Calculations on MoO₃Y (Pnma, no. 62) with r2SCAN meta-GGA yield a mean spins with what they induce (Mo) of 2.7 μB.